Computed values

formula	space group	system	theory	computed E_g [eV]
Al3P2As	I-4m2	-	HLE16	2.71
RhSrGe3	#107	at 7.5 GPa	DFT-r2SCAN	0.00
LiK2P	#160	-	WC	0.51
MgS	#156	-	DFT-PBEsol	3.31